- second intermediate in the aqueous cleavage of the Sn-O bond of Sn(CH3)(OH)2-OSn(OH)2CH3 (a cluster model of a tin-oxo resist) by two HF, 3 further explicit waters, etchant at 1 mol/L, its parts already together, a path on which the metal first binds the new group; at this point: with the bond whole and a new group other than water on the metal: ωB97M-V/SMD//B3LYP-D4 Sn-O Wiberg bond order (bond to the leaving group) 0.42, net atomic charge of the leaving O from IAO population analysis -0.83 e
- the second intermediate in the aqueous cleavage of the Sn-O bond of SnF3-OSi(OH)3 (a cluster model of a silicate of Sn) by HF with H3O⁺, 3 further explicit waters, etchant at 1 mol/L, its parts already together, a path on which the metal first binds the new group; at this point: with the bond whole and a new group other than water on the metal: ωB97M-V/SMD//B3LYP-D4 Sn-O Wiberg bond order (bond to the leaving group) 0.35, intrinsic atomic orbital (IAO) charge on the Sn center 2.15 e, net atomic charge of the leaving O from IAO population analysis -0.86 e
- second intermediate in the aqueous cleavage of the Sn-O bond of Sn(OH)3-OIn(OH)2(H2O) (a cluster model of an oxide of In, Ga, Zn or Sn, such as IGZO or ITO) by HF with H3O⁺, 3 further explicit waters, etchant at 1 mol/L, its parts already together, a path on which the metal first binds the new group; at this point: with the bond whole and a new group other than water on the metal: ωB97M-V/SMD//B3LYP-D4 Sn-O Wiberg bond order (bond to the leaving group) 0.18, intrinsic atomic orbital (IAO) charge on the Sn center 1.99 e, net atomic charge of the leaving O from IAO population analysis -0.68 e, Wiberg bond index (WBI) for the new Sn-F bond 0.46